Simulation summary

At the PET-OMat-S (machine-learned potential) level, Ni5Au (P4/mmm) (remark: without LO-TO splitting) shows a highest zone-center phonon frequency of 268 cm-1.